Calculated properties

1. Ni segregated at the fcc Al Σ5 (210)[001] symmetric tilt GB, interstitial impurity, 1.12 impurity atoms per nm²: DFT-r2SCAN d_min(Ni-Al) 2.40 angstrom, dilation normal to the GB plane relative to the clean GB 0.05 angstrom